DFT-r2SCAN run on an extra W atom in amorphous In2O3, charge +6, mean over cells (remark: a learned potential made the glass) finished: q_Bader(W) at the starting point of migration = 3.11 e, total spin magnetic moment at the initial NEB endpoint = 0.0 Bohr magnetons, minimum W–neighbour separation at the beginning of the migration path = 1.77 Å, strain energy of the amorphous host at the initial state of the hop = 11.53 eV
r²SCAN on r²SCAN+rVV10 geometries run on adsorbate-free W (110) facet, surface W atom (bonded to H and 10 W, and to 2 C of the adsorbate; 0.1 Å above the adsorbate-free surface's top heavy atom) beside the adsorbed product of the step Et* → CH2=CH2* + H* (earlier: Et is adsorbed alone), adsorption density 0.88 nm⁻² (remark: the product may have lower forms) finished: ground-state q_Bader(W) = 0.46 e, final-state partial charge on W from Bader analysis, including the charge of the core hole = -0.12 e
r²SCAN on r²SCAN+rVV10 geometries run on clean C54-TiSi2(001), W atom (bonded to 5 Cl, and to 2 Si and 2 Ti of the surface) of intact adsorbed WCl5, adsorption density 0.64 nm⁻² (remark: the thin slab distorts; the surface is metastable, as it has a lower form; at best metastable, as a reacted form is lower) finished: ground-state q_Bader(W) = 1.22 e, final-state partial charge on W from Bader analysis, including the charge of the core hole = 0.72 e, W local magnetic moment (spin part, ground state) = 0.76 Bohr magnetons, local spin moment of W in the presence of the core hole = -0.03 Bohr magnetons, change in adsorbate Bader electron population from the ground state to the core-hole state (overestimates electron transfer) = 1.31
DFT-r2SCAN run on Mo [Im-3m], W on Mo's site, 108-site supercell finished: QTAIM atomic charge q(W) = -0.18 e, shortest W-Mo interatomic distance = 2.73 Å, offset Δr(W) from the lattice site = 0.00 Å, number of atoms in the first coordination shell around W = 8, defect relaxation volume = 0.3 Å^3, mean diagonal elastic dipole component (P_11 + P_22 + P_33)/3 = 0.5 eV
DFT-r2SCAN run on W_i in CDO (SiCOH), CH3/Si = 2/3, charge state +1, averaged over cells (remark: the glass is a bond-switching model) finished: q_Bader(W) at the starting point of migration = 1.67 e, total spin magnetic moment at the initial NEB endpoint = 2 Bohr magnetons, minimum W–neighbour separation at the beginning of the migration path = 1.68 Å, strain energy of the amorphous host at the initial state of the hop = 7.80 eV
DFT-r2SCAN run on added W atom in a-SiO2, charge state +1, averaged over the lowest-energy site in each cell (remark: a learned potential made the glass) finished: electrons lost by W according to Bader charge analysis = 1.42 e, total spin magnetic moment = 2 Bohr magnetons
r²SCAN on r²SCAN+rVV10 geometries run on bare InAs(110) surface, W atom (in F5W; bonded to 5 F, and to As of the surface) of the adsorbed product of the step WF6 → WF5* + F*, adsorption density 0.64 nm⁻² (remark: the product may have lower forms; less sure, as electrons probably drifted into a level that the hole pulls down) finished: final-state partial charge on W from Bader analysis, including the charge of the core hole = 2.57 e, change in adsorbate Bader electron population from the ground state to the core-hole state (overestimates electron transfer) = 1.06
DFT-r2SCAN run on 2H-WS2 [P63/mmc], N on S's site next to Ta on W's site, 2H polytype, at the measured lattice, charge 0, atom: W with 1 N at 2.00 Å and 5 S at 2.40 to 2.43 Å, 2.0 Å from the defect finished: W Bader charge q (ground state) = 1.53 e, change in W Bader charge relative to the perfect crystal = 0.15 e
r²SCAN on r²SCAN+rVV10 geometries run on bare MgO(100), W atom (in F5W; bonded to 5 F, and to 2 O of the surface) of the adsorbed product of the step WF6 → WF5* + F*, coverage 0.71 per nm² (remark: the product may have lower forms; less sure, as electrons probably drifted into a level that the hole pulls down) finished: final-state partial charge on W from Bader analysis, including the charge of the core hole = 3.07 e, change in adsorbate Bader electron population from the ground state to the core-hole state (overestimates electron transfer) = 0.59
DFT-r2SCAN run on 2H-WSe2 [P63/mmc], Ta on W's site next to a vacancy of Se, 2H polytype, at the measured lattice, charge -1, atom: W with 5 Se at 2.50 to 2.54 Å and 1 Ta at 3.09 Å, 2.5 Å from the defect finished: W Bader charge q (ground state) = 0.83 e, change in W Bader charge relative to the perfect crystal = -0.25 e
DFT-r2SCAN run on extra W atom in phosphosilicate glass with one P to eight Si, charge state 0, averaged over the lowest-energy site in each cell (remark: the glass is a bond-switching model) finished: electrons lost by W according to Bader charge analysis = 2.44 e, total spin magnetic moment = 0.0 Bohr magnetons
DFT-r2SCAN run on Ni2Al3 [P-3m1], vacancy-mediated W diffusion, on the Al sublattice, in a pair with one Al vacancy finished: QTAIM charge of W in the ground-state configuration = 0.33 e, magnetic moment of W in the lowest-energy state = 0 Bohr magnetons, ground-state relaxation volume = -2.4 Å^3, shortest W-Ni distance in the lowest-energy state = 2.41 Å, shortest W-Al distance in the lowest-energy state = 2.78 Å